luzonite AlGa3As4 in P-43m, fluorine interstitial defect (F_i), alloy with ordered site occupancies | DD-RSH-CAM | minimum F–Al interatomic distance in charge state +1 1.73 Å | minimum F–Al interatomic distance in charge state -1 1.81 Å
hexagonal 4H-SiC(11-20), initially bare, with Cl adsorbed at 7.5 per nm², 1.07 nm^2 surface supercell | HSE06//r²SCAN+rVV10 (remark: r2SCAN+rVV10 missed its lab check on level shifts) | valence band edge of the top half of the slab, referenced to the vacuum level -7.10 eV | CBM of the slab's upper half vs. vacuum -4.99 eV
Ru interstitial in a-W2N, largest interstitial voids as initial sites, relaxed, arithmetic mean over sites | DFT-r2SCAN (remark: not checked against measurements; a learned potential made the glass; an estimate, as the glass settled further at some sites) | solution energy with bulk ruthenium as the reference state 0.39 eV
ZrC in Fm-3m, cadmium diffusion via vacancies, substitutional on the Zr site, paired with V_Zr | DFT-r2SCAN | QTAIM charge of Cd in the ground-state configuration 0.44 e | magnetic moment of Cd in the lowest-energy state 0 μ_B | defect-induced volume change upon relaxation, lowest-energy state -2.3 Å³ | minimum Cd-C distance in the ground state 2.40 Å